Computed values

* MgPt2Al (I4/mmm), on the lattice of MgPt2In: r2SCAN (remark: without LO-TO splitting) highest zone-center phonon frequency 302 cm-1
* MgHgTe2 (I-42d): EV93 (remark: doubtful) mean electronic relative permittivity 7.714, long-wavelength refractive index (mean over directions) 2.777
* As4MgPb2Zn (I-4), +1.2% uniaxial strain parallel to [100]: PET-OMat-S (machine-learned potential) lowest optical phonon at the zone centre (negative if imaginary) 44.55 cm⁻¹
* TiRuPtCu (Pmmm): PBEsol Poisson's ratio (Hill average) 0.316, longitudinal speed of sound in a polycrystal 5.432 km/s, transverse speed of sound in a polycrystal 2.816 km/s, elastic Debye temperature 393.5 K
* Ga3AlPN3 (Pm), +1.6% uniaxial strain along [100], other dimensions held: SevenNet-0 (machine-learned potential) (remark: without LO-TO splitting) highest zone-center phonon frequency 504 cm-1
* IrNiCu2 (Pmm2): HSE06 density of states within about 0.2 eV of the Fermi level 0.646 states/eV per atom, mean Fermi velocity 4.109 10⁵ m/s
* BrCl3HgK2 (Cm): r2SCAN mean electron effective mass 0.49 m_e
* F6TlZn (P-1), at the lattice parameters of HgTlF6: rVV10 (remark: without LO-TO splitting) highest zone-center phonon frequency 445 cm-1
* BrFrI2K2 (Cm): r2SCAN volume 47 Å³/atom
* V3Cu (Cmmm): LDA volume 12 Å³/atom
* Pd3AgCu2 (P-3m1): optB88-vdW density of states within about 0.2 eV of the Fermi level 0.497 states/eV per atom
* Hg3S4Zn (R3m): r2SCAN formation energy -0.4 eV/atom
* HfIrLiSn (F-43m): PBEsol lowest optical phonon at the zone centre (negative if imaginary) 151.3 cm⁻¹, mean lattice thermal conductivity at 300 K 16.31 W/(m K), mean lattice thermal conductivity at 300 K with a single isotope of each element 17.08 W/(m K), mean electronic relative permittivity 15.95, long-wavelength refractive index (mean over directions) 3.994, birefringence (extraordinary less ordinary index) 0.000
* F6GeLiTl (P312): r2SCAN volume 15 Å³/atom
* Mo2Nb3Rh (P4/mmm): r2SCAN phonon-limited resistivity at 300 K 23 μΩ cm
* Ca4OTe3 (Pm-3m): HSE06 (remark: doubtful: it includes the strain energy of another functional's geometry) energy of mixing from CaO and CaTe in the Fm-3m structure 434.4 meV/atom